DFT results

* RhLaSi3 [I4mm]: r²SCAN lattice constant a 4.272 Å, length of lattice vector c 9.857 Å; vs measured: a = 4.269, c = 9.829 Å (BaNiSn3 type, powder x-ray diffraction)
* ZnAuMgBa [R3m], (11-20) slab, 7.0 Å thick film: PBEsol (remark: doubtful) DOS within ~0.2 eV of EF 0.619 states/eV per atom
* Sr2PbO4-type cadmium orthostannate, Si replacing O (5-fold site), 1-in-16 replacement: PBEsol theoretical gap between the highest occupied and lowest unoccupied levels 0.000 eV
* SnGe4Se4Te [R3m], (11-20) slab, 6.0 Å thick film: HSE06 conduction band minimum below the vacuum level 4.09 eV
* ScSnF5 [C2/c], neutral Sn vacancy, 28-atom cell: HSE06 theoretical widest DOS gap near the Fermi level EF 3.859 eV, theoretical gap between the highest occupied and lowest unoccupied levels 3.859 eV
* W3ReS7Se [P3m1], F substituting for S (site 7 of 7), 1 in 21: rev-vdW-DF2 (remark: doubtful: it includes the strain energy of another functional's geometry) substitutional energy 0.20 eV
* Y3Mg2 [P4/mmm], (101) slab, 10.9 Å thick film: HSE06 theoretical energy gap 0.00 eV
* Ga2Au2CaSr [P-3m1]: PBEsol bulk modulus 61 GPa